Simulation summary

interstitial H atom close to the interface between SiO2 and Si(001) (model no. 2), 7.0 Å into the Si from interface 2, bonded to 2 Si at charge +1, bonded to 1 Si at charge -1
functional: HISS
remark: one site in one model; a metastable level in HSE06; the same calculation in HSE06 missed its lab check
+1/0 trap level above the silicon valence band edge: 1.11 eV

interstitial H near the interface of HfO2/SiO2 on Si(110), 0.1 Å into the Si from interface 1, the upper (110) face of Si against SiO2, bonded to 1 O at charge +1, bonded to 1 Si at charge -1
functional: TASK
remark: one site in one model; a metastable level in HSE06; its rebonding leaves an atom further out short of a bond; the same calculation in HSE06 missed its lab check
0/-1 trap level above the silicon valence band edge: 0.68 eV